Simulation summary

Au4GeO4 in P42/n
functional: r²SCAN
density: 10.83 g/cm³
mean distance from Ge to its 4 nearest neighbours: 1.778 Å

LiAgCdGeSe3Te in P1
functional: HSE06
density: 5.108 g/cm³
mean distance to the nearest neighbour: 2.493 Å
mean distance from Li to its 4 nearest neighbours: 2.584 Å
mean distance from Ag to its 4 nearest neighbours: 2.686 Å

Sn5GeSi6N16 in P1
functional: r²SCAN
density: 4.833 g/cm³
mean distance to the nearest neighbour: 1.792 Å
lattice constant a: 5.969 Å
lattice constant b: 8.365 Å
lattice constant c: 8.385 Å
mean distance from Ge to its 4 nearest neighbours: 1.826 Å

Sn5CdTeSe5 in Cm
functional: r²SCAN
density: 6.034 g/cm³
mean distance to the nearest neighbour: 2.825 Å
lattice constant a: 7.329 Å
lattice constant b: 12.78 Å
lattice constant c: 7.636 Å
β of the conventional cell: 109.1 °